When BaPdSn in P63/mmc (on the lattice of BaCuSn) is calculated with HSEsol+SOC, the calculated bandgap energy is 0.0 eV. We ran HLE17 on Ag<sub>2</sub>O<sub>3</sub> in #43 ((100) in-plane biaxial strain of -1%) and found that its calculated bandgap energy is 0.7 eV.